Calculated properties

[transition-state theory on rev-vdW-DF2//r2SCAN+rVV10] bare Mo(110), reaction [C5H7O2]* + Ru(tmm)(CO)3 → [C5H7O2]Ru(tmm)(CO)2* + CO (Ru(tmm)(CO)3 = tricarbonyl(trimethylenemethane)ruthenium) at a full inhibitor layer of acetylacetone (enol) (bound by Hacac → C5H7O2* + ½ H2; 3.3 per nm²), 1.54 nm² cell, gas at 10 Pa (remark: not checked against measurements; a higher saddle may lie on the way; an unconfirmed saddle; with estimated vibrations): log10 of the rate constant from the adsorbed state in s⁻¹ at 250 °C = -16.0
[rev-vdW-DF2//r2SCAN+rVV10] amorphous TiO2 with 4.1 OH per 100 Å² of surface, bis(ethylcyclopentadienyl)ruthenium adsorbed on a full inhibitor layer of trimethoxy(propyl)silane (bound by Si(nPr)(OMe)3 + H* → SiC5H13O2* + CH4O; 2.0 per nm²), less one molecule per cell,, 1.46 nm² cell (remark: not checked against measurements; one patch of a glass that a learned potential made): molecular adsorption energy (negative if bound) = -0.84 eV
[r²SCAN] amorphous InGaZnO4 (cooled at 270 K/ps), In atom (bonded to 6 O; 2.92 Å from the defect) at interstitial H (charge +1; as a hydroxyl; nearest metals Zn at 2.6 Å, Zn at 2.6 Å, Zn at 2.7 Å, In at 2.9 Å and Ga at 3.1 Å) (remark: not checked against measurements; a learned potential made the glass; without the cell's charged background, about 0.2 eV higher per unit of positive charge; with the core hole its sign may differ): In 1s XPS binding energy shift (initial-state approximation) referenced to the mean of all In sites in the defect-free film = -0.29 eV, In 1s BE shift (initial state only, same atom, defective minus pristine) = 0.08 eV
[optB88-vdW//rev-vdW-DF2] CH3C(C)CH on Ni(111) (remark: the same calculation in rev-vdW-DF2 missed its lab check): energy of formation from CH4(g) and H2(g) = 4.00 eV
[r2SCAN+rVV10] adsorbed HO2 on alpha-cristobalite SiO2(101), 4.9 single SiOH/nm², coverage 0.61 per nm², intact: net Bader charge of the adsorbate = -0.02 e, vacuum energy level shift on adsorption = 0.04 eV, adsorbate magnetic moment, Hirshfeld spin analysis, magnitude = 0.98 Bohr magnetons
[r2SCAN+rVV10] clean (2 × 1) Si(001) surface, gain peak (mostly the Ge-H stretch of GeH bonded to three Si) in the infrared difference spectrum (after less before, reacting groups only, field normal to the surface, 20 cm-1 line width) of the step SiH2Cl2(g) → SiHCl2* + H* (at neighbouring atoms of two dimers in one row (bare Ge and bare Ge)), 2.4 nm² cell (remark: the product may have lower forms): harm. freq. = 2070 cm-1
[r2SCAN with spin–orbit coupling + Boltzmann transport] hexagonal CaPd5 [P6/mmm] (remark: the same calculation in r2SCAN missed its lab check): electron mean free path in the a direction at 295 K, as the ρλ product over the electron-phonon resistivity = 5.25 nm, λc at 295 K, electron mean free path from (ρλ)_c/ρph,c = 4.01 nm, electron mean free path along [100], weighted by contribution to the current, at 295 K = 6.45 nm, current-weighted average electronic mean free path in the c direction at 295 K = 4.68 nm
[HISS] m-hafnia, oxygen interstitial, net spin 0 μB at charge +2 and 1 μB at charge +1 (remark: this method missed its lab check): trap level Et − Ev (2+/+) = 1.44 eV, trap depth Ec − Et (2+/+) = 5.14 eV
[PBE0-D3(BJ)//ωB97X-D3(BJ)] gaseous IrCl3Br, name: bromotrichloroiridium (remark: a ground state's spin is unsure): electronic energy of the doublet relative to the quartet = 0.18 eV
[transition-state theory with Eckart tunneling on CCSD(T)//ωB97X-D3(BJ)] the gas-phase protolysis Zn(C2H5)2 + HCOOH → Zn(C2H5)(HCOO) + C2H6 (remark: the same calculation in ωB97M-V missed its lab check on rates; its basis overbinds saddles with such heavy atoms, so the barrier is probably too low): log10 of the bimolecular rate constant in cm³/(molecule·s) at 100 °C (high-pressure limit) = -14.9, log10 of the bimolecular rate constant in cm³/(molecule·s) at 200 °C (high-pressure limit) = -14.9, log10 of the bimolecular rate constant in cm³/(molecule·s) at 300 °C (high-pressure limit) = -14.9, log10 of the bimolecular rate constant in cm³/(molecule·s) at 400 °C (high-pressure limit) = -14.8
[harmonic transition-state theory on r2SCAN+rVV10//rev-vdW-DF2] the reaction CH3CH(CH3)NC(CH3)NC(CH2)CH3* → CH3CH(CH3)NC(CH3)NC(CH2)CH2* + H* on Cu(111) (remark: the same calculation in rev-vdW-DF2 missed its lab check on barriers): log10 of the forward rate constant in s⁻¹ at 200 °C = 3.7, log10 of the forward rate constant in s⁻¹ at 300 °C = 5.3, log10 of the forward rate constant in s⁻¹ at 400 °C = 6.4, log₁₀(k_−1/s⁻¹), reverse step, per site with θ = 1 for each reacting adsorbate, T = 300 °C = 5.8
[r2SCAN+rVV10 on rescaled r2SCAN geometries] tetragonal titanium aluminide (TiAl) [P4/mmm], fluorine interstitial, most stable site, F next to 1 Al and 4 Ti, F taken from F2 gas (remark: not checked against measurements; run without spin, though r2SCAN would give the crystal moments): heat of solution without zero-point correction = -2.15 eV, ΔE_sol (with r2SCAN ZPE correction) = -2.12 eV